Computed values

Compound; Symmetry; System; Theory; Remark; Result
amorphous Ga-Zn oxide (Ga:Zn = 1:2); -; "O atom (bonded to 1 Ga and 2 Zn; 2.95 Å from the defect) at interstitial H (charge -1; as H on metal; nearest metals Ga at 1.7 Å, Zn at 1.7 Å, Ga at 2.6 Å, Zn at 2.9 Å and Zn at 3.3 Å)"; HSE06 on r2SCAN geometries; "such values missed their lab check; a learned potential made the glass; usually not the lowest form at this charge"; quadrupole coupling C_Q of ¹⁷O 2.73 MHz
β-Ga2O3; C2/m; complex of substitutional carbon on the oxygen site and substitutional zinc on the gallium site, ground-state structure at each charge state q; HSE06; "the pair may not be bound; its two charges lie on unlike sites or axes; not checked against measurements"; "transition level above valence band (0/-1) 3.04 eV; pressure coefficient of the transition level's height above the valence band (0/-1) 6 meV/GPa; pressure coefficient of the transition level's depth below the conduction band (0/-1) 40 meV/GPa"
GaN; -; complex of substitutional fluorine on the nitrogen site and substitutional tin on the gallium site, q = +1, point group C1, approximately Cs; PBEsol at r2SCAN's lattice; -; mean distance from F to 2 Ga neighbours (for the defect's F) 2.039 Å
ordered Hf0.5Zr0.5O2; P2_1; platinum interstitial, atomically ordered alloy; HSE06; "a lower state may be missing; spin-orbit coupling matters here, and is left out; less sure for a partly filled d or f shell; the host's gap may be too narrow; the guest may have taken a host atom's site; this method missed its lab check"; "transition level above valence band (0/-2) 3.83 eV; transition level below conduction band (0/-2) 1.90 eV; transition level above valence band (-2/-4) 5.05 eV; transition level below conduction band (-2/-4) 0.68 eV"